DFT results

HSE06 gives ordered ZnI1.5Br0.5 (Pmm2) a calculated energy gap of 3.30 eV.
HSE06 gives zinc aluminum fluoride (ZnAlF5) (Immm) a calculated energy gap of 7.96 eV.